First-principles data

[HSE06 hybrid DFT] ferroelectric LN [R3c, No. 161], In-for-Nb substitution (In_{Nb}) (remark: the host's gap is unsure): transition level above valence band (+1/-2) = 1.40 eV, transition level below conduction band (+1/-2) = 3.83 eV
[ωB97M-V//ωB97X-D3(BJ)] gaseous CoCl2(PH3), name: dichloro(phosphine)cobalt: Co 3d share of the orbital emptied by vertical ionization = 80 %, Cl 3p share of the orbital emptied by vertical ionization = 16 %, root-mean-square radius of the orbital emptied by vertical ionization = 1.2 Å
[PW6B95-D3(BJ)//ωB97X-D3(BJ)] the gas-phase reaction Hf(N(CH3)2)4 + cyclo[NHSiH2NHSiH2] → Hf(cyclo[NSiH2NHSiH2])(N(CH3)2)3 + HN(CH3)2, second reactant: a molecular model of a silazane ring of two Si; surface modeled: silicon nitride (remark: not checked against measurements; a structure keeps a stray imaginary mode): activation enthalpy at 298 K (from separated reactants, singlet path) = -7.4 kJ/mol
[transition-state theory on r2SCAN+rVV10] pristine Mo(110), GaCl3 adsorbed on a full inhibitor layer of aniline (bound by aniline → C6H6N* + ½ H2; 2.6 per nm²), less one molecule per cell,, 1.54 nm² cell (remark: not checked against measurements; with estimated vibrations): Arrhenius activation energy of molecular desorption (250 °C) = 1.67 eV, log10 of the prefactor of molecular desorption in s⁻¹ (250 °C) = 17.2, log10 of the rate constant of molecular desorption in s⁻¹ (150 °C) = -2.7, log10 of the rate constant of molecular desorption in s⁻¹ (250 °C) = 1.1, log10 of the rate constant of molecular desorption in s⁻¹ (350 °C) = 3.7
[r2SCAN + harmonic transition-state theory] an O vacancy near the interface of amorphous Al2O3 on amorphous In3GaZn2O8, 5.2 Å into the amorphous Al2O3 from interface 1, total charge +1, reaction: H in the O vacancy → the vacancy + H on a nearby anion (remark: one path at one site in one model; only H's modes are counted; no tunnelling; not checked against measurements): kinetic isotope effect on the forward rate, hydrogen over deuterium (at 125 °C) = 1.5, kinetic isotope effect on the forward rate, hydrogen over deuterium (at 400 °C) = 1.4, kinetic isotope effect on the reverse rate, hydrogen over deuterium (at 125 °C) = 3.7, kinetic isotope effect on the reverse rate, hydrogen over deuterium (at 400 °C) = 2.3
[PBEsol ΔSCF on r2SCAN+rVV10 geometries] RuAl(110) (clean surface), C atom (in C2H5Ga; bonded to 2 H, C and Ga) of reacted GaEt3 (split into C2H5Ga (on Al and Ru) and 2 × C2H5 (on Ru)), coverage 1.00 per nm² (remark: its lab check passed, but had no case like this; other products may be lower): core-level C 1s binding energy (from the Fermi level, calibrated to one measured line) = 284.05 eV
[r2SCAN meta-GGA] P63mc GaN containing 1.2×10²¹ cm⁻³ of Si_N substitutional defects (2.78% of N sites), periodic array of neutral dopants, at the undoped r2SCAN lattice, site symmetry 3m (remark: not checked against measurements): mean nearest-neighbor distance of Si = 2.217 Å, shortest nearest-neighbor distance of Si = 2.204 Å, longest nearest-neighbor distance of Si = 2.221 Å, displacement of Si from the lattice site = 0.07 Å, magnetic moment per dopant = 0.87 μB, mean nearest-neighbor distance of the replaced atom in the undoped host = 1.948 Å
[B2GP-PLYP-D3(BJ)//ωB97X-D3(BJ)] electron-induced loss of a singly charged bromine cation from gas-phase CrBr3 leaving neutral CrBr2 and 2 free electrons (remark: not checked against measurements): thermochemical threshold energy at 0 K = 13.99 eV